## non-crystalline InGaZnO$_{4}$ formed by cooling at 270 kelvin per picosecond, O atom (bonded to 2 In and 2 Zn; to 1 In, 1 Ga and 1 Zn without the defect; 3.52 Å from the defect) at interstitial H (charge -1; as a hydroxyl; nearest metals In at 2.5 Å, In at 2.5 Å, In at 2.8 Å, Zn at 2.8 Å and In at 3.0 Å)
HSE06 on r²SCAN geometries results
remark: such values missed their lab check; a learned potential made the glass; metals trap two of the electrons, and in HSE06 such forms are almost never as stable as charge +1; the sign means little, as η is near 1
¹⁷O quadrupole coupling C_Q (eQV_zz/h): -1.73 MHz